Simulation summary

| compound | case | method | remark | result |
|---|---|---|---|---|
| ligand dissociation step on Ru(0001) (BHOC(CF$_3$)(CHC(CF$_3$)(O))* → hfac* + BH*) | hfac: hexafluoroacetylacetonate | harmonic transition-state theory on rev-vdW-DF2 | this method missed its lab check on barriers | lg(k$_{fwd}$/s⁻¹) at 200 °C 1.0; lg(k$_{fwd}$/s⁻¹) at 300 °C 3.1; lg(k$_{fwd}$/s⁻¹) at 400 °C 4.5; log10 of the backward rate constant in site⁻¹ s⁻¹ at 300 °C and unit coverages 7.4 |
| single gas-phase pair of neutral Mn and Y atoms | lowest of the calculated electronic states | scalar-relativistic r2SCAN | - | energy of the HOMO with the atoms 1.2 Å apart -3.25 eV; energy of the HOMO with the atoms 1.3 Å apart -2.67 eV; energy of the HOMO with the atoms 1.4 Å apart -2.29 eV; energy of the HOMO with the atoms 1.5 Å apart -3.09 eV; energy of the HOMO with the atoms 1.6 Å apart -3.30 eV; energy of the HOMO with the atoms 1.8 Å apart -3.24 eV |
| a-InGaZnO$_4$ at a low density of 4.75 g/cm³ | O atom (neighbours Ga at 1.89 Å (which has 5 O), Zn at 1.97 Å (4 O), In at 2.04 Å (5 O)), quenched sample no. 7, free of defects | HSE06 ΔSCF on r2SCAN geometries | not checked against measurements; a learned potential made the glass | E$_B$(O 1s) − ⟨E$_B$(O 1s, defect-free film)⟩ -0.32 eV |
| single Nb dopant replacing a host atom 2.2 Å under the W(110) surface | - | rev-vdW-DF2 | this method missed its lab check on pure metals | substitution energy of Nb for W relative to bulk Nb and bulk W -0.39 eV; segregation energy E$_{seg}$ with respect to the same type of site at a depth of 4.4 Å (negative if this site is favoured) 0.00 eV |
| orthorhombic Pca2_1 ZrO$_2$ with Gd and Ce on 6.25% and 3.12% of the cation sites and compensating V_O on 1.56% of the O sites | zero stress, single Zr$_{29}$Gd$_2$CeO$_{63}$ SQS, single domain, axis 1 ∥ long axis, axis 3 ∥ P (fluorite reference) | r2SCAN+rVV10 | not checked against measurements | piezoelectric modulus d$_{33}$ -2.6 pm/V; piezoelectric modulus d$_{31}$ -0.9 pm/V; piezoelectric modulus d$_{32}$ -3.7 pm/V; piezoelectric modulus d$_{15}$ -1.6 pm/V; piezoelectric modulus d$_{24}$ 9.5 pm/V; thin-film piezoelectric coefficient d33,f along c, substrate-clamped -4.17 pm/V |
| one Cu atom replacing one Si atom 4.5 Å under the Si-terminated (011) face of IrSi | b < a < c setting | r2SCAN+rVV10 on rescaled rev-vdW-DF2 geometries | the same calculation in rev-vdW-DF2 missed its lab check on pure metals | substitution energy of Cu for Si relative to bulk Cu and bulk Si 2.73 eV |
| the first transition state in the aqueous cleavage of the Si-C bond of Si(OH)F2-CH2SiH3 (a cluster model of SiC or SiCO) by water | 3 further explicit waters, in pure water, associative path; at this point: Si-O forms | ωB97M-V/SMD//B3LYP-D4 | - | WBI(Si–C_leaving) 0.78; IAO atomic charge at the Si centre 1.90 e; IAO partial charge of the leaving carbon atom -1.13 e; Si-O WBO (bond being formed) 0.23 |
| an isolated pair of neutral Mo and Ba atoms | lowest electronic state found, relative to the separate atoms | scalar-relativistic PBE0 | not checked against measurements | pair interaction energy at an interatomic distance of 0.35 Å 8787.8 eV; pair interaction energy at an interatomic distance of 0.4 Å 6056.0 eV; pair interaction energy at an interatomic distance of 0.45 Å 4364.3 eV; pair interaction energy at an interatomic distance of 0.5 Å 3238.4 eV; pair interaction energy at an interatomic distance of 0.6 Å 1846.4 eV; pair interaction energy at an interatomic distance of 0.7 Å 1069.0 eV |